Simulation summary

formula; symmetry; system; functional; frequency of the lowest Γ-point optical mode (negative values denote imaginary frequencies) [cm^-1]
monoclinic magnesium zinc oxide Mg3Zn2O5; C2/m, no. 12; +1.5% (010) biaxial strain, out-of-plane dimension fixed; MACE-MPA-0 (machine-learned potential); 121.1